Calculations on N-site-doped AlN (P63mc, [Te]/([Te]+[N]) = 6.25%, N_Te = 3.0×10²¹ cm⁻³) (periodic array of neutral dopants, at the undoped r2SCAN lattice, no spin-orbit coupling) with TASK on r²SCAN geometries (remark: not checked against measurements; the structure may be peculiar to so small a cell) yield a calculated mean position of the majority-spin Te p level in the band gap with respect to the valence band top of 1.00 eV, a calculated E<sub>min</sub> − E<sub>VBM</sub> of the majority-spin Te p in-gap band of 0.81 eV, a calculated upper band edge of the in-gap Te p level (majority spin) above the VB edge of 1.38 eV, an occupation of the in-gap majority-spin Te p state of 100 % and an on-site Te contribution to the majority-channel Te p state in the forbidden gap of 48 %.